Calculated properties

| formula | symmetry | system | method | E_vac − EF [eV] |
|---|---|---|---|---|
| Y2AlTe | Cmcm | (010) surface | r2SCAN+rVV10 | 3.62 |
| BaLa2O2 | I4/mmm, tetragonal | (105)-oriented surface | DFT (r2SCAN) | 2.46 |
| RbAu2Sb2 | C2/m, monoclinic | (40-1)-oriented surface | r2SCAN+rVV10 | 3.71 |
| ThRu3B2 | P6/mmm, hexagonal | (20-21)-oriented surface | DFT (r2SCAN) | 3.71 |